Computed values

Within ωB97X-D3(BJ), gaseous WF2Cl3⁻ (triplet, anion of: trichlorodifluorotungsten) is found to have a largest Cl–W–F bond angle of 120 degrees and a θ_F-W-F of 121 degrees.